Calculations on Ca10(AsO4)6Se in P-3 with DFT (r2SCAN) yield a constant-volume specific heat capacity at 298 K of 0.592 kJ/(kg K). Calculations on copper zinc silicon selenide in I-42m, #121 with DFT (r2SCAN) yield a constant-volume specific heat capacity at 298 K of 0.346 kJ/(kg K). Calculations on Sr$_{7}$Hf(BO$_{3}$)$_{6}$ in R-3, #148 with DFT (r2SCAN) yield a constant-volume specific heat capacity at 298 K of 0.479 kJ/(kg K). With r2SCAN+U, we obtain for Sr$_{2}$Ti$_{6}$O$_{13}$ in C2/m, #12 a constant-volume specific heat capacity at 298 K of 0.599 kJ/(kg K). With DFT (r2SCAN), we obtain for Gd3MnAlS7 in P6_3 a constant-volume specific heat capacity at 298 K of 0.349 kJ/(kg K). With DFT (r2SCAN), we obtain for LiGdO2 in Pnma a constant-volume specific heat capacity at 298 K of 0.406 kJ/(kg K). With DFT (r2SCAN), we obtain for MgSiP2 in Pna21 a constant-volume specific heat capacity at 298 K of 0.724 kJ/(kg K). With DFT (r2SCAN), we obtain for YTiSbO$_{6}$ in P312, #149 a constant-volume specific heat capacity at 298 K of 0.471 kJ/(kg K).